First-principles data

1. NiSc5Nb6O24 (space group P2/c): HSE06 calculated band-gap energy 1.9 eV
2. Na2Hg2CdS4 (space group Pbcn): HSE06 calculated band-gap energy 2.6 eV
3. Li7Zn4InSi4S16 (space group P2): HSE06 calculated band-gap energy 1.0 eV
4. ordered In0.25Ga0.75Sb0.75As0.25 (space group P63mc): HSE06 calculated band-gap energy 0.3 eV
5. Ca5Lu5Co2Ni14GaSi3 (space group P-1): r²SCAN calculated band-gap energy 0.0 eV
6. ordered Rb0.5Li0.5O (space group Pnma): HSE06 calculated band-gap energy 4.4 eV
7. ScTeS (space group C2/m): HSE06 calculated band-gap energy 0.0 eV
8. SiC (space group P3m1): HSE06 calculated band-gap energy 3.3 eV [measured: SiC (phase not stated): band gap 2.3 eV (298 K, one of two polymorphs)]
9. Tl2WO4 (space group Pnma): HSE06 calculated band-gap energy 4.4 eV
10. Ga7RhO12 (space group P-1): HSE06 calculated band-gap energy 3.3 eV
11. V2Mo2O11 (space group P21/m): HSE06 calculated band-gap energy 2.7 eV
12. Zn2AuAlTe4 (space group I-42m): HSE06 with spin-orbit coupling calculated band-gap energy 1.4 eV
13. Ba24ThZr2RuO32 (space group P4/mmm): r2SCANh calculated band-gap energy 2.4 eV
14. ZnPdO3 (space group R-3): HSE06 calculated band-gap energy 2.9 eV
15. Ca8Hf3GeO16 (space group P21/m): HSEsol calculated band-gap energy 5.1 eV
16. GeSi3O7 (space group P32): HSE06 calculated band-gap energy 2.6 eV
17. molybdenite (MoS2) (space group P63/mmc): HSE06 calculated band-gap energy 1.5 eV
18. Ba2BiO2(PO4) (space group Cmc21): HSE06 calculated band-gap energy 4.1 eV
19. Li6ZnGeSi2Te2Se8 (space group C2): HSE06 calculated band-gap energy 2.7 eV
20. Cs6K2Au5Br3 (space group P4/mmm): HSE06 calculated band-gap energy 0.6 eV
21. Nb2TeSe3I4 (space group P1): r2SCAN+D4 calculated band-gap energy 1.2 eV
22. Hf2Pt2SnGe (space group P-4m2): r2SCAN+rVV10 calculated band-gap energy 1.1 eV
23. OsAsP (space group P212121): HSE06 calculated band-gap energy 1.3 eV
24. Lu7As3Se6 (space group P-31m): HSE06 calculated band-gap energy 0.8 eV